{"formula": "clean Al(111) + 3.6 Br/nm²", "case": "recoil ejection of AlBr from the surface, 3.212 eV outward recoil normal to the surface applied to all of AlBr including shared ligands, one trajectory, 9 Al-Al and 1 Br-Al bonds to the surface, Al 2.66 Å below the highest atom, A = 0.83 nm², T = 0 K", "xc": "r2SCAN molecular dynamics", "restoring force on AlBr at 260.97 fs [eV/Å]": 0.27, "restoring force on AlBr at 373.94 fs [eV/Å]": 0.01}